When Y2TeO6 (P212121) is calculated with r2SCAN meta-GGA, the rms displacement along one axis at 298 K (Y) is 0.066 Å, the rms displacement along one axis at 298 K (Te) is 0.056 Å and the rms displacement along one axis at 298 K (O) is 0.082 Å.
We ran r2SCAN meta-GGA on CsAlBP2O8(OH) (P21/c, monoclinic) and found that its rms displacement along one axis at 298 K (Cs) is 0.119 Å, its rms displacement along one axis at 298 K (Al) is 0.071 Å, its rms displacement along one axis at 298 K (H) is 0.177 Å, its rms displacement along one axis at 298 K (B) is 0.076 Å, its rms displacement along one axis at 298 K (P) is 0.067 Å and its rms displacement along one axis at 298 K (O) is 0.091 Å.
We ran r2SCAN meta-GGA on CaPtGeO6 (P-31c, trigonal) and found that its rms displacement along one axis at 298 K (Ca) is 0.083 Å, its rms displacement along one axis at 298 K (Pt) is 0.060 Å, its rms displacement along one axis at 298 K (Ge) is 0.070 Å and its rms displacement along one axis at 298 K (O) is 0.083 Å.
When CaGeIrO6 (P-31c, trigonal) is calculated with r2SCAN meta-GGA, the rms displacement along one axis at 298 K (Ca) is 0.082 Å, the rms displacement along one axis at 298 K (Ge) is 0.067 Å, the rms displacement along one axis at 298 K (Ir) is 0.061 Å and the rms displacement along one axis at 298 K (O) is 0.081 Å.